Computed values

According to DFT (PBEsol), PtNiMo2Ti8 (I4/mmm) (remark: doubtful: the cell and its end members may not have kept one structure) has an energy of mixing ΔE_mix (reference states: Ti4MoNi and Ti4MoPt, both in space group P4/mmm) of -4.172 meV atom⁻¹.